Computed values

amorphous InGaZnO4 of low density (5.53 g/cm³), In atom (bonded to 5 O at 2.03 to 2.22 Å), defect-free, quenched sample 1; HSE06 on r2SCAN geometries (remark: such values missed their lab check, which had only other elements; a learned potential made the glass); C_Q (e²qQ/h) of ¹¹⁵In 238 MHz
low quartz (O2Si), complex formed by a H interstitial defect and interstitial O, charge -1, C1 symmetry, atom: the defect's O, with 2 Si as neighbours; DFT (r2SCAN); largest wavenumber from the one-atom partial Hessian (rest of the lattice frozen) 962 1/cm; ν̃_E (intermediate-stiffness axis, all other atoms fixed) 528 1/cm; Einstein wavenumber along the softest principal axis (all other atoms fixed) 350 1/cm